Computed values

Co(0001) with adsorbed CF$_{3}$COOH and no other surface species or termination layer, adsorbed without dissociation, 1.19/nm² / rev-vdW-DF2 / minimum C-Co distance between adsorbate C and surface Co: 1.94 Å